Simulation summary

S5Se3W4 (Pm, #6), Pm order with 45% unlike pairs
functional: PBE+D3(BJ)
energy measured from that of the Pm ordering with an unlike-pair fraction of 35%: -4.662 meV atom⁻¹